WO3 [P4/mmm, no. 123], W_i⁰ center, biaxially strained by -1% in the (001) plane, cell of 32 atoms
functional: r2SCAN
remark: doubtful: the moment doesn't fit the electron count, so bands are partly filled on this k-mesh
total magnetization of the cell: 3.168 μ_B
largest on-site spin moment: 2.433 μ_B

ReAg2Cl6 [R-3], sheet, 2 layers
functional: r2SCAN
electron affinity (EA): 5.22 eV

gamma-CuI, V_Cu⁰ center, 32-site supercell, μ_Cu at the Cu-rich limit
functional: PBE
defect formation enthalpy ΔHf: -0.43 eV

HfIr3Rh3As4 [Amm2, no. 38]
functional: PBE
computed VBM–CBM gap: 0.00 eV

KBBF (KBe2BO3F2) [R32, no. 155], V_K⁰ center, relative to the pure elements, supercell of 36 atoms
functional: r2SCAN
remark: doubtful: it includes the strain energy of another functional's geometry
defect formation enthalpy ΔHf: 6.99 eV

In5PAs4 [Cm], Te substituting for As (site 1 of 4), 1 in 12
functional: LDA
remark: doubtful: it includes the strain energy of another functional's geometry
substitution energy E_sub: 0.24 eV

ordered Sc0.5In0.5N [P3m1, no. 156], Pb_In center (site 1 of 3), site fraction 1/9
functional: PBEsol
remark: doubtful
total magnetization of the cell: 0.246 μ_B
largest on-site spin moment: 0.049 μ_B

ordered W0.5Mo0.5Si2 [C2/m, no. 12], (100) surface, slab thickness = 11.7 Å
functional: revPBE
remark: doubtful: it includes the strain energy of another functional's geometry
γ_surf: 2.44 J/m²

beta-GaS [P63/mmc], sheet, 3 layers
functional: PBE+D3(BJ)
average nearest-neighbor distance ⟨dNN⟩: 2.341 Å
thickness excluding van der Waals radii: 20.05 Å
mean interlayer spacing ⟨d⟩: 7.704 Å

Ge3Si3N8 [R3]
functional: PBE
computed maximum gap around the Fermi energy: 3.242 eV
computed energy gap between occupied and unoccupied states: 3.242 eV

ordered In0.5Al0.5P0.25As0.75 [Cm, no. 8], (010) surface, slab thickness = 4.1 Å
functional: LDA
electron affinity (EA): 3.81 eV

Y2PBrCl2 [Pmmm]
functional: PBEsol
Y2PCl3–Y2PBr3 mixing energy (P4/mmm endmembers as reference): 1.257 meV/atom

Si2GeO6 [C2]
functional: PBEsol
mass density: 3.170 g/cc
average nearest-neighbor distance ⟨dNN⟩: 1.639 Å
lattice parameter a: 8.664 Å
unit-cell edge length b: 4.933 Å
lattice constant c: 5.511 Å
interaxial angle β in the conventional cell: 90.66 °

CuAl7 [R-3m, no. 166], (11-20) surface, slab thickness = 4.3 Å
functional: PBE
electronic density of states near the Fermi level (within about 0.2 eV): 0.390 states/eV per atom

CuAs2 [Pnnm, no. 58], (100) surface, slab thickness = 11.9 Å
functional: PBE
electronic density of states near the Fermi level (within about 0.2 eV): 0.357 states/eV per atom

TaW3S8 [Pmm2], neutral S vacancy (site 4 of 4), 24-atom cell
functional: r²SCAN+D3(BJ)
mean outward relaxation of the nearest neighbours around the defect: -0.097 Å
displacement d_max of the most displaced host atom: 0.117 Å